DFT results

We ran r²SCAN+rVV10 on NbBiPb$_2$O$_6$ (C2/m) and found that its hole mass (harmonic mean over directions) is 0.485 m_e. We ran GGA-PBEsol on BaLi$_2$Se$_2$ (P-3m1) and found that its hole mass (harmonic mean over directions) is 0.534 m_e, its shear modulus (Hill average) is 23.12 GPa, its Young's modulus (Hill average) is 57.12 GPa, its elastic constant C11 is 60.54 GPa and its elastic constant C12 is 17.16 GPa. When AuYSrSe$_3$ (Cmcm) is calculated with r²SCAN+SOC, the hole mass (harmonic mean over directions) is 0.396 m_e. We ran HISS on Cd$_3$MnSe$_4$ (P-42m) and found that its hole mass (harmonic mean over directions) is 0.394 m_e and its largest spin moment on one atom is 4.607 μB. We ran r²SCAN on KLu2TaO6 (C2/m) (remark: doubtful) and found that its hole mass (harmonic mean over directions) is 2.032 m_e. We ran MGGAC on CsRbTeSe (P3m1) and found that its hole mass (harmonic mean over directions) is 2.150 m_e. When Ba$_4$B$_2$O$_6$BrCl (P3m1) is calculated with r²SCAN, the hole mass (harmonic mean over directions) is 1.749 m_e, the highest zone-centre vibration of the computed cell is 1213 cm⁻¹ and the energy of mixing from Ba2BO3Br and Ba2BO3Cl in the P-3m1 structure is 1.858 meV/atom. We ran r²SCAN+rVV10 on LiSb$_3$O$_4$Cl$_2$ (Amm2) and found that its hole mass (harmonic mean over directions) is 0.837 m_e. When Cd$_3$SbCl$_3$ (Pm) is calculated with PBEsol+D3(BJ), the hole mass (harmonic mean over directions) is 0.195 m_e. When GaLiTe$_2$ (P-4m2) is calculated with PBEsol+SOC, the hole mass (harmonic mean over directions) is 0.189 m_e. When ZnBaOTe (Cmcm) is calculated with GGA-PBEsol, the hole mass (harmonic mean over directions) is 0.478 m_e, the shear modulus (Hill average) is 29.05 GPa, the Young's modulus (Hill average) is 72.55 GPa, the Poisson's ratio (Hill average) is 0.249 and the longitudinal speed of sound in a polycrystal is 3.706 km/s. We ran AM05 on Al2Si2O7 (C2/m) and found that its hole mass (harmonic mean over directions) is 1.960 m_e. When AlGa$_4$N$_5$ (I-4) is calculated with mTASK, the hole mass (harmonic mean over directions) is 0.455 m_e. We ran OFR2 on PbMg2S2Se (Cmc21) and found that its hole mass (harmonic mean over directions) is 1.364 m_e. When Al$_5$In$_2$P$_3$As$_4$ (R3m) is calculated with DFT-LDA, the hole mass (harmonic mean over directions) is 0.232 m_e. When K2PbHgCl6 (R3) is calculated with HSE, the hole mass (harmonic mean over directions) is 0.736 m_e. We ran r²SCAN on Al5As3Se3 (Pmm2) and found that its hole mass (harmonic mean over directions) is 0.982 m_e. We ran r²SCAN on SnHgS2 (R3m) and found that its hole mass (harmonic mean over directions) is 0.751 m_e, its shear modulus (Hill average) is 12.18 GPa, its Young's modulus (Hill average) is 32.53 GPa, its Poisson's ratio (Hill average) is 0.335 and its longitudinal speed of sound in a polycrystal is 2.866 km/s. When Na2ScBO4 (I-4) is calculated with AM05, the hole mass (harmonic mean over directions) is 4.762 m_e. When La$_2$SeSHF (P3m1) (1/1 superlattice) is calculated with SCAN, the hole mass (harmonic mean over directions) is 1.401 m_e. When Pt$_4$SeS$_3$ (I-42m) is calculated with r²SCAN (remark: doubtful), the hole mass (harmonic mean over directions) is 0.492 m_e. We ran r²SCAN+D3(BJ) on CdCu$_2$Cl$_4$ (P-42m) and found that its hole mass (harmonic mean over directions) is 1.902 m_e. We ran SCAN on Al$_3$InSb$_4$ (P-4m2) (using the GaAl$_3$Sb$_4$ cell parameters) and found that its hole mass (harmonic mean over directions) is 0.173 m_e. When Li$_2$CsAs (R-3m) is calculated with r²SCAN, the hole mass (harmonic mean over directions) is 0.427 m_e.